At the r²SCAN+rVV10 level, the trigonal CdAs₂O₆(101̄1)/trigonal HfS₂(0001) interface shows a work of separation of 0.31 J/m², a shortest distance across of 2.89 Å and an interface dipole of 0.32 eV.
At the r²SCAN+rVV10 level, R-3c IrF3(01-12) on R-3m B6O(01-12) shows a work of separation of 2.91 J/m², a shortest distance across of 1.43 Å and an interface dipole of 1.38 eV.